Simulation summary

* monoclinic AgHgGaSe3 (Cc): hybrid DFT (HSE06) calculated least direct gap 0.97 eV
* Cs2YIO6 (Fm-3m): hybrid DFT (HSE06) magnetic moment 0.00 μB per atom